Calculated properties

* tetragonal ordered Cd0.5Zn0.5Cl2 [I-4, No. 82], -1.5% isotropic strain within the (100) plane: DFT-PBEsol directionally averaged hole effective mass (harmonic mean) 1.139 m_0
* rhombohedral Pt3NiAl4 intermetallic [R3, No. 146], [1-100] axis strained uniaxially by +1%: PET-MAD-S 1.6 (machine-learned potential) energy relative to the unstrained structure 0.917 meV/atom, applied uniaxial stress (σ > 0 for tension) 2.018 GPa
* hexagonal AlBNP [P-6m2, No. 187], cell parameters taken from AlBNAs: DFT (LDA) (remark: doubtful: the gap is so narrow that the bands may be crossed or inverted) calculated direct gap Eg,dir 0.448 eV
* Mo2Se3Te, sheet: DFT-PBE a-axis length 3.378 angstrom, length of lattice vector b 5.839 angstrom, mean NN distance 2.574 angstrom, thickness between the outermost atoms 3.553 angstrom